DFT-LDA run on AlFe (Pm-3m), (001) plane strained biaxially by +0.8% finished: net moment = 0.35 μB/atom
RPBE run on GaCrF5 (Immm) finished: net moment = 0.57 μB/atom
r2SCAN meta-GGA run on Fe2CoPd2Ni (Amm2), +3% uniaxial strain along [010] finished: net moment = 1.61 μB/atom
DFT (PBEsol) run on Mn4N (Pm-3m), +1.2% biaxial strain in the (111) plane finished: net moment = 0.30 μB/atom; vs measured: unstrained Mn4N (Pm-3m): saturation moment per atom 0.2 μB
PBEsol+U run on LiLaVO4 (P4/nmm), spins alternating (100) planes finished: net moment = 0.00 μB/atom
PBE+U+D3(BJ) run on β-Cu2P2O7 (C2/m), +1% biaxial strain in the (100) plane, other dimensions held (remark: not the ground state) finished: net moment = 0.18 μB/atom
r2SCAN meta-GGA run on Mn2CdTe3 (P3m1) finished: net moment = 0.00 μB/atom
LDA+U run on O1-CoO2 (P-3m1) finished: net moment = 0.33 μB/atom
DFT-LDA run on Ru8N5 (P4/mmm), at the lattice parameters of Ta8N5 finished: net moment = 0.00 μB/atom
DFT (PBE) run on NiPdPtFe (Pmmm), (001) plane strained biaxially by -1.2% finished: net moment = 1.17 μB/atom
DFT (PBEsol) run on IrCo2Pt (I-4m2), +1% biaxial strain in the (100) plane, other dimensions held finished: net moment = 0.82 μB/atom
DFT (PBE) run on NiCeAs (P63/mmc) finished: net moment = 0.25 μB/atom
r2SCAN meta-GGA run on In4Ag6AuCo (Cm) finished: net moment = 0.13 μB/atom
PBE+U run on YBi3Cr4O14 (R-3m) finished: net moment = 0.36 μB/atom
MS2 run on NiCo4Ge (P-6m2) finished: net moment = 1.10 μB/atom
DFT (PBE) run on Sn4Fe4YGe2 (I-42m) finished: net moment = 0.00 μB/atom
WC run on Bi2MnS4, two-dimensional structure, ε_biax = +1% in plane finished: net moment = 0.71 μB/atom
r2SCAN meta-GGA run on Rb2Bi2Co2O7 (C2/m) finished: net moment = 0.00 μB/atom
rev-vdW-DF2 run on Cr2OTeCl2 (Pmm2), at the lattice parameters of Cr2OTeBr2 finished: net moment = 1.09 μB/atom
DFT (PBE) run on Ag4MnLi8 (Fmm2) finished: net moment = 0.00 μB/atom
r2SCAN meta-GGA run on Ni2Co (P-3m1), +2.25% [1-100]/[0001] shear strain finished: net moment = 1.07 μB/atom
DFT (PBEsol) run on PbMnAs2 (R3m), at 4 GPa finished: net moment = 0.88 μB/atom
r2SCAN meta-GGA run on V2Cu2O6Te (C2/m) finished: net moment = 0.36 μB/atom
PBE+U run on Sr2MnF6 (Cmce) finished: net moment = 0.00 μB/atom